| crystal | space group | theory | calculated band gap [eV] |
|---|---|---|---|
| ZrSiP2N6 | C2/c | DD-r2SCANH with spin-orbit coupling | 4.23 |